Simulation summary

Q: What does PBEsol give for Sc2Co3Cu3Au in Cm (remark: doubtful: the cell and its end members may not have kept one structure)?
A: The enthalpy of mixing ΔH_mix from the Fmmm end members Sc2Co3Cu4 and Sc2Co3Au4 is -17.47 meV per atom.

Task: estimate the r²SCAN result for Sc2Co3CuAu3 in Cm (remark: doubtful: the cell and its end members may not have kept one structure).
Answer: enthalpy of mixing ΔH_mix from the Fmmm end members Sc2Co3Cu4 and Sc2Co3Au4 -15.97 meV per atom